formula	space group	case	theory	result
ScTiB4	P6/mmm	-	WC	near-Fermi-level density of states (DOS, window half-width ≈ 0.2 eV) 0.257 states/eV per atom
calcium rhodium nickel silicide (CaRhNiSi2)	I-4m2, no. 119	under uniaxial strain of +2.4% in the [110] direction	DFT-r2SCAN	mean transverse normal strain -0.691 %